DFT results

- MoZrSi(110) surface in Fmmm, no. 69, 8.8 Å slab: DFT (PBE) electronic DOS in a window of about ±0.2 eV centered on the Fermi energy 0.942 states/eV per atom